Computed values

We ran optB88-vdW//r2SCAN+rVV10 on the reaction Hf(MeCp)2Me2 → Hf(MeCp)Me2* + MeCp* (Hf(MeCp)2Me2 = dimethylbis(methylcyclopentadienyl)hafnium) at a full inhibitor layer of butanethiol (bound by BuSH → C4H9S* + ½ H2; 5.7 per nm²), less one molecule per cell, on clean Ru(0001) surface (1.57 nm² supercell) (remark: not checked against measurements; from a constrained structure, not a true saddle) and found that its transition-state energy referenced to the reactants at infinite separation is 5.07 eV, its energy barrier with respect to the adsorbed state is 6.01 eV and its ΔE_TS, inhibited minus uninhibited surface, each at its best site is 7.10 eV.

We ran transition-state theory on HSE06-D3(BJ)//r2SCAN+rVV10 on HfCl4 adsorbed on a full inhibitor layer of benzotriazole (bound by benzotriazole + OH* → C6H4N3* + H2O; 4.2 per nm²), less one molecule per cell, on a-HfO2 with an OH site density of 6.7 sites/nm² (1.19 nm² supercell) (remark: not checked against measurements; it binds more strongly between the inhibitors; one patch of a glass that a learned potential made; rates may be too high at low temperature; with estimated vibrations) and found that its Arrhenius activation energy for molecular desorption (250 °C) is 1.10 eV, its log10(k_des/s⁻¹) for molecular desorption at 150 °C is 5.8, its log10(k_des/s⁻¹) for molecular desorption at 250 °C is 8.3 and its log10(k_des/s⁻¹) for molecular desorption at 350 °C is 10.0.

When MoF6 adsorbed on a full inhibitor layer of pyridine (bound by pyridine → C5H4N* + ½ H2; 4.6 per nm²) on clean Mo(110) surface (1.54 nm² surface unit cell, gas-phase pressure of 10 Pa) is calculated with transition-state theory on rev-vdW-DF2//r2SCAN+rVV10 (remark: not checked against measurements; each molecule is taken to wait as the bound ion; the adsorbed precursor is ionized, so this holds only at about one per cell; with estimated vibrations), the log10(θ) at adsorption-desorption equilibrium for the intact molecule, 400 °C, reactions ignored is 0.0.

We ran HSE06-D3(BJ)//r2SCAN+rVV10 on the reaction Mo(NMe2)4 → Mo(NMe2)3* + NMe2* (Mo(NMe2)4 = tetrakis(dimethylamido)molybdenum) on amorphous WO3 with 4.1 OH per nm² (a model of tungsten's native oxide) (1.46 nm² cell) (remark: r2SCAN+rVV10 missed its lab check on barriers; from a constrained structure, not a true saddle; its electronic state is in doubt; one patch of a glass that a learned potential made) and found that its energy barrier with respect to the adsorbed state is 0.14 eV and its transition-state energy referenced to the reactants at infinite separation is -1.16 eV.